Computed values

Task: estimate the r²SCAN result for Mn₂O₆Re (P3̄1m).
Answer: net moment 0.00 μB per atom

Q: What does r2SCAN+U give for Fe₄O₁₂SrV₂ (R3m)?
A: The gain of a spin spiral over the lowest collinear order is 11.4 meV per magnetic atom, the twist of the spin spiral is 363 ° per nm, the period of the spin spiral is 10 Å and the angle from collinear of the spiral's nearest spins that turn is 60 °.

Task: estimate the r²SCAN result for Mg₂N₆Ti₃V (P2/c).
Answer: bulk modulus 227 GPa

In experiments on Be2(BO3)(OH) (hambergite, Pbca), the density is 2.36 g/cm³ (printed as specific gravity).
Q: What does r2SCAN+rVV10 give for Be2(BO3)(OH) (C2)?
A: The density is 2.12 g/cm³ and the cohesive energy is 5.99 eV/atom.

Q: What does r2SCAN+U give for F₄NaO₃SV (P2₁/m) (remark: the magnetic order is undecided)?
A: The net moment is 0.20 μB per atom.

Task: estimate the r²SCAN result for Sr3LaWN5 (P21/c).
Answer: energy of formation -1.21 eV per atom

Q: What does HSE06, with r2SCAN's spin-orbit correction give for ClRhS (R3̄m)?
A: The calculated band gap in the cell is 1.85 eV.

Q: What does PBEsol give for Ni₃Pd₂ (R3̄m)?
A: The energy of formation is 0.08 eV per atom.